Simulation summary

hybrid DFT (HSE06) run on wurtzite GaN (P63mc), interstitial Ni, charge +2, spin 1, about C3v symmetry, nucleus: Ga with 4 N at 1.84 to 2.06 Å and 1 Ni at 2.29 Å, 2.29 Å from the atom with the most spin, mean of 3 alike (remark: the isotropic part lacks core polarization) finished: ⁶⁹Ga principal hyperfine coupling constant (smallest in magnitude) = -17.3 MHz, ⁶⁹Ga A-tensor eigenvalue of intermediate magnitude = -19.2 MHz, gallium-69 hyperfine parameter along the principal axis of strongest coupling = -19.5 MHz